Crystal  Symmetry  Theory  me* (DOS) [m_0]  NC (300 K) [cm⁻³]  CB1–CB2 separation [eV]  Hole effective mass [m_0]  Hole density-of-states effective mass [m_0]  Effective density of states in the valence band at room temperature [cm⁻³]
YBi2TaO7  Imma, #74  r²SCAN  1.5  4.5e+19  0.30  4.8  10  8e+20